| formula | symmetry | functional | calculated min. direct gap [eV] |
|---|---|---|---|
| LiBa2CuP2 | P-6m2, hexagonal | DFT-LDA | 0.436 |